Calculated properties

PBEsol gives Zn4S3Se (P-43m) a volume per atom of 20 Å³ per atom.